Within our DFT code (LDA), NC on the Si face of 3C-SiC(111) at −3% strain (remark: counted from the hydrogen-terminated face) is found to have an added surface stress of -2.42 N/m.

(111)-oriented silicon with a mixed monolayer (⅓ As, ⅔ CH3) under an applied strain of −3% was studied in VASP (PBE) (remark: counted from the hydrogen-terminated face), where its added surface stress equals 1.38 N/m.

the Si-terminated (111) surface of cubic (3C) SiC functionalized with chlorine was studied in PBEsol (remark: counted from the hydrogen-terminated face), where its added surface stress equals -4.57 N/m.

F/N-terminated Ge(111) (F:N = 2:1, ε = −2%) was studied in our DFT code (LDA) (remark: counted from the hydrogen-terminated face), where its added surface stress equals 3.84 N/m.

the CN-functionalized Si(111) surface was studied in PBEsol (remark: counted from the hydrogen-terminated face), where its added surface stress equals -0.337 N/m.

Within PBEsol, Cl/H-terminated Si(111) (Cl:H = 2:1, ε = −2.5%) (remark: counted from the hydrogen-terminated face) is found to have an added surface stress of -0.0572 N/m.

Si(111) terminated with 2/3 ML SH and 1/3 ML SiH3 was studied in PBEsol (remark: counted from the hydrogen-terminated face), where its added surface stress equals -0.291 N/m.

Within PBEsol, ⅔ OH + ⅓ H on Si(111) at −1.7% strain (remark: counted from the hydrogen-terminated face) is found to have an added surface stress of 0.216 N/m.

Within our DFT code (LDA), CN adsorbed on the C-terminated 3C-SiC(111) surface at a strain of −0.5% (remark: counted from the hydrogen-terminated face) is found to have an added surface stress of -1.97 N/m.

Within our DFT code (LDA), CH3/Cl/SiH3-terminated Si(111) (1:1:1) at a strain of −2% (remark: counted from the hydrogen-terminated face) is found to have an added surface stress of -0.190 N/m.

Ge(111) with mixed As/CN/P termination (1/3 ML each) under +0.5% strain was studied in PBEsol (remark: counted from the hydrogen-terminated face), where its added surface stress equals 2.18 N/m.

Within VASP (PBE), the C-polar (111) surface of zinc-blende SiC with CN at two-thirds of the sites and phosphorus at the rest (remark: counted from the hydrogen-terminated face) is found to have an added surface stress of -5.69 N/m.

Within PBEsol, a 2:1 mixed CH3/SiH3 monolayer on −1% strained Ge(111) (remark: counted from the hydrogen-terminated face) is found to have an added surface stress of -0.313 N/m.

the Si-polar (111) surface of zinc-blende SiC at −0.5% applied strain with CN grafted on two-thirds of the sites and CH3 on the rest was studied in our DFT code (LDA) (remark: counted from the hydrogen-terminated face), where its added surface stress equals -3.39 N/m.

Within PBEsol, CH3/H/SH-terminated Si(111) (1:1:1) at a strain of +1% (remark: counted from the hydrogen-terminated face) is found to have an added surface stress of 0.0779 N/m.

Within PBEsol, ⅓ Br + ⅓ Cl + ⅓ NH2 on Ge(111) at +0.5% strain (remark: counted from the hydrogen-terminated face) is found to have an added surface stress of -0.377 N/m.

Si(111) terminated with 1/3 ML each of CF3, F and N at +3% strain was studied in PBEsol (remark: counted from the hydrogen-terminated face), where its added surface stress equals 4.72 N/m.

the Si-terminated 3C-SiC(111) surface with 2/3 ML H and 1/3 ML CCH at a strain of −2% was studied in VASP (PBE) (remark: counted from the hydrogen-terminated face), where its added surface stress equals -0.362 N/m.

Within our DFT code (LDA), ⅔ Cl + ⅓ F on the Si face of 3C-SiC(111) at +2.5% strain (remark: counted from the hydrogen-terminated face) is found to have an added surface stress of -1.12 N/m.

H/OLi/SH-functionalized 3C-SiC(111) (Si face, 1/3 coverage each, ε = −3%) was studied in PBEsol (remark: counted from the hydrogen-terminated face), where its added surface stress equals -0.488 N/m.

the SH-functionalized Si(111) surface was studied in VASP (PBE) (remark: counted from the hydrogen-terminated face), where its added surface stress equals -0.289 N/m.

Within PBEsol, diamond (111) with mixed Cl/F/H termination (1/3 ML each) (remark: counted from the hydrogen-terminated face) is found to have an added surface stress of -3.62 N/m.